At the vdW-DF2 level, 1,3-diisopropyltriazene adsorbed on bare Cu(111) (undissociated, 0.67 molecules/nm²) shows a shortest bond from adsorbate N to surface Cu of 2.16 Å.
According to PBEsol, the band of the antisymmetric stretch of H bonded to two Si (one mode per cell) at the reacting site after the step SiH3* → SiH* + H2(g) (at two bonded surface atoms (Ge-SiH3 and Ge-H)) on Si(110) surface with all other sites capped by H (in-plane cell area of 1.3 nm²) (remark: not checked against measurements; the product may have lower forms) has an infrared intensity (per cell, field normal to the surface) of 52 km/mol.
At the r2SCAN+rVV10 level, the reaction H* + H* → H2(g) (recombinative desorption) at neighbouring atoms of two dimers in one row (Si-H and Si-H) on otherwise clean Si0.5Ge0.5 (001) surface with its 2×1 reconstruction (A = 2.46 nm² per surface cell) (remark: this method missed its lab check on barriers; one random arrangement of the alloy) shows an activation barrier of 2.02 eV and a reverse barrier (from the adsorbed products) of 0.24 eV.
According to optB88-vdW//rev-vdW-DF2, the loss of one F atom from adsorbed AlF2 to the Mo(321) surface, leaving AlF* and F* (remark: the same calculation in rev-vdW-DF2 missed its lab check) has an activation barrier from the adsorbed reactant of 0.13 eV.
According to rev-vdW-DF2, an ordered monolayer of the thiol C2H6S (R-SH → RS* + H*, R = ethyl, H* on a surface anion) on bare (101) surface of anatase TiO2 (areal density 2.58 nm⁻², 1-molecule supercell) (remark: not checked against measurements; protons moved, so the layer isn't quite the equation's product) has a reaction energy per molecule (from the uncoated surface and the gas, negative if favourable) of -0.93 eV and a reaction energy per area (from the uncoated surface and the gas, negative if favourable) of -2.4 eV/nm².
According to transition-state theory on optB88-vdW//r2SCAN+rVV10, the reaction [C4H9S]* + MoO2Cl2 → Cl* + [C4H9S]MoO2Cl at a full inhibitor layer of butanethiol (bound by BuSH + OH* → C4H9S* + H2O; 3.3 per nm²), less one molecule per cell, on amorphous HfO2 with 6.7 OH per nm² (1.19 nm² cell, gas at 10 Pa) (remark: not checked against measurements; from a constrained structure, not a true saddle; one patch of a glass that a learned potential made; the constraint may raise the top; with estimated vibrations) has a Arrhenius activation energy of the reaction from the adsorbed state (400 °C) of 0.47 eV, a log10 of the rate constant of the reaction from the adsorbed state in s⁻¹ (400 °C) of 9.7, a log10 of the reverse rate constant in s⁻¹ (400 °C) of 12.2 and a log10 of the reaction probability per collision (400 °C) of -0.4.
According to LAK on r2SCAN geometries, an O atom (bonded to 1 In and 2 Ga at 1.87 to 2.20 Å) in amorphous InGaZnO4 of low density (5.53 g/cm³) (defect-free, quenched sample 6) (remark: such values missed their lab check; a learned potential made the glass) has a quadrupole coupling C_Q of ¹⁷O of 5.62 MHz.
According to r2SCAN+rVV10//rev-vdW-DF2, NHN on the (111) surface of nickel (remark: the same calculation in rev-vdW-DF2 missed its lab check) has a formation energy (against NH3(g) and H2(g)) of 2.06 eV.
At the PBEsol ΔSCF on r2SCAN+rVV10 geometries level, a surface Ru atom (bonded to 9 Ru, and to C of the adsorbate; level with the adsorbate-free surface's top heavy atom) beside the adsorbed product of the step ZnEt2 → ZnEt* + Et* on clean Ru(0001) (coverage 0.99 × 10¹⁴ cm⁻²) (remark: its lab check passed, but had no case like this; the product may have lower forms) shows a core-level Ru 3d5/2 binding energy (from the Fermi level, calibrated to one measured line) of 279.79 eV and a core-level Ru 3d5/2 binding-energy shift (relative to the substrate's own line) of -0.20 eV.
According to r2SCAN on HSE06 geometries, the complex formed by a hydrogen interstitial defect and the nitrogen vacancy (H_i–V_N) in h-BN (space group No. 194) (at the measured lattice, charge +1, spin 1/2, about Cs symmetry, nucleus: N with 3 B at 1.42 to 1.45 Å, 3.04 Å from the atom with the most spin, mean of 2 alike) (remark: this charge is never the stable one) has a quadrupole coupling eQVzz/h of ¹⁴N of -0.38 MHz and a net spin on the atom (in its Voronoi cell) of 0.016 electrons.
At the HSE06+rVV10 on r2SCAN+rVV10 geometries level, single Sb atom on freestanding 1H-MoSe2 monolayer with an Se divacancy formed by removing the top and bottom Se atoms of one column (remark: the same calculation in r2SCAN+rVV10 missed its lab check) shows a binding energy (at its deepest site, against the free atom, positive if bound) of 3.45 eV, an energy relative to the free atom (at the transition state for passing through) of -1.61 eV, an energy relative to an adatom on the pristine sheet (at its deepest site) of -3.11 eV and an energy relative to an adatom on the pristine sheet (at the transition state for passing through) of -1.27 eV.
According to r2SCAN+rVV10, a C atom (bonded to 3 H and C; one of 6 alike) of gaseous tris(acetylacetonato)iridium (Ir(acac)3) (isolated gas-phase molecule) has a bond length C-H of 1.09 Å and a bond length C-C of 1.50 Å.